Na10Se4S [I4/m] by r2SCAN+rVV10 → formation energy per atom -1.25 eV per atom
Au1 Pd12 Sn3 [P4/mmm] by r²SCAN → formation energy per atom -0.38 eV per atom